Simulation summary

Within r2SCAN, Ca<sub>4</sub>Ir<sub>2</sub>PdPtZn<sub>2</sub> (Cm, No. 8) is found to have a volume of 20.5 A^3/atom.
MgCd<sub>2</sub>Zn<sub>3</sub>Se<sub>6</sub> (Cm, No. 8) was studied in MACE-MPA-0+D3(BJ) (machine-learned potential), where its volume equals 25.3 A^3/atom.
Within r2SCAN, SrMgGaAl2 (Imm2) is found to have a volume of 22.8 A^3/atom.
Within TM, NbNiSn (F-43m, No. 216) is found to have a volume of 17.5 A^3/atom.
Within PBEsol, K2Ba2BiSb (P-4m2) (-2.25% biaxial strain in the (100) plane) is found to have a volume of 44.8 A^3/atom.
Within HSE03, RbCs<sub>4</sub>AuP<sub>2</sub> (R-3m, No. 166) is found to have a volume of 38.1 A^3/atom.
Within BEEF-vdW, Ti<sub>2</sub>BiSbAs<sub>2</sub> (Cm, No. 8) is found to have a volume of 20.4 A^3/atom.
Within SevenNet-0+D3(BJ) (machine-learned potential), Mg<sub>2</sub>GeSe<sub>4</sub> (Fd-3m, No. 227) is found to have a volume of 23.1 A^3/atom.